DFT results

crystal & space group & functional & remark & result \\
\hline
Ti2NiAl8 & P4/mmm & r²SCAN & - & resistivity from phonons at 300 K (in the basal plane) 22.30 μΩ cm; resistivity from phonons at 300 K (along c) 47.74 μΩ cm; electron-phonon coupling constant λ 0.395; electrons' mean free path at 300 K 5.925 nm \\
diphosphorus triselenide & P-3m1, trigonal & MACE-MPA-0+D3(BJ) (machine-learned potential) & - & lowest optical phonon at the zone centre (negative if imaginary) 70.32 cm⁻¹ \\
O5SeSrZn & C2/c, monoclinic & GGA-PBEsol & - & hole mass (harmonic mean over directions) 1.973 m_e \\
Ca2O8Zr3 & C2/m, monoclinic & rigid-ion Morse (force field) & - & bulk modulus 116 GPa \\
CoPtSi & P4/nmm, tetragonal & optB86b-vdW & - & formation energy -0.5 eV per atom \\
CMoO2Ta2 & Pm, monoclinic & r²SCAN & - & theoretical band gap 0.0 eV \\
Al3CuNbW & R3m, rhombohedral & LAK & doubtful: it includes the strain energy of another functional's geometry & formation energy -0.3 eV per atom \\
BiIn2Sb & I-42d, tetragonal & mBJ & - & theoretical band gap 0.0 eV \\